{"formula": "monoclinic KNa2CeCl8 (potassium sodium cerium chloride)", "sg": "P2/m", "xc": "r2SCAN+rVV10", "first-neighbor distance r(Ce–Cl) [Å]": 2.62, "nearest-neighbour Cl–Cl distance [Å]": 2.71, "first-neighbor distance r(Na–Cl) [Å]": 2.75, "first-neighbor distance r(K–Cl) [Å]": 3.12}
{"formula": "Ba2CeWO6", "sg": "P-1", "xc": "HSE06", "calculated minimum direct band gap [eV]": 1.12}
{"formula": "rhombohedral intermetallic YNiCuAl", "sg": "R3m", "xc": "r²SCAN", "compression modulus [GPa]": 91}
{"formula": "Y3Ni5Si", "sg": "Imma", "xc": "r²SCAN", "E_form [eV atom⁻¹]": -0.48}
{"formula": "hexagonal intermetallic Eu5Bi3", "sg": "P6_3/mcm", "xc": "r2SCAN+rVV10", "magnitude of m_s(Eu) with SOC [μ_B]": 6.93, "net μ_spin (SOC) [μB per formula unit]": 35.97}
{"formula": "Ba2Fe11Ge2O22", "sg": "P-3m1", "xc": "r2SCAN+U", "calculated bandgap energy [eV]": 0.00}
{"formula": "FrCeZnSe3", "sg": "Cmcm", "xc": "r2SCAN+rVV10", "magnitude of m_s(Ce) with SOC [μ_B]": 1.00}
{"formula": "SrSnGe", "sg": "P63/mmc", "xc": "r²SCAN", "E_form [eV atom⁻¹]": -0.54}
{"formula": "cubic RbKTe (rubidium potassium telluride)", "sg": "F-43m", "xc": "HSE06", "calculated minimum direct band gap [eV]": 2.98, "calculated band gap with SOC [eV]": 2.63, "calculated direct band gap with SOC [eV]": 2.76}
{"formula": "triclinic ordered Zn2Ga2.5Al0.5", "sg": "P-1", "xc": "r²SCAN", "compression modulus [GPa]": 65}
{"formula": "LiSrBi", "sg": "Pnma", "xc": "r2SCAN+rVV10", "∂E_g/∂p [meV/GPa]": -53.0, "calculated V(dE_g/dV) [eV]": 1.75, "calculated direct-gap volume deformation potential a_V [eV]": 1.75, "bulk modulus of elasticity [GPa]": 33.0}
{"formula": "RbTlF2", "sg": "Pmc21", "xc": "r²SCAN", "calculated direct band gap with SOC [eV]": 3.15}
{"formula": "ScAgSn2", "sg": "P4/mmm", "xc": "r²SCAN", "first-neighbor distance r(Ag–Sn) [Å]": 3.09, "first-neighbor distance r(Sc–Sn) [Å]": 3.09}
{"formula": "rhombohedral intermetallic SrCa2Ag2Sn2", "sg": "R-3m", "xc": "r²SCAN", "compression modulus [GPa]": 40}
{"formula": "CH5MnO4P", "sg": "Pnma", "xc": "r2SCAN+rVV10", "occupation n_3p per P atom": 1.2, "DOS-weighted average of E − E_VBM over occupied P 3p states [eV]": -6.75, "occupation n_2p per O atom": 5.1, "DOS-weighted average of E − E_VBM over occupied O 2p states [eV]": -4.93}
{"formula": "rhombohedral TiVO3 (titanium vanadium oxide)", "sg": "R-3", "xc": "r2SCAN+U", "spacing between the uppermost valence band and the next one of like spin [eV]": 0.11}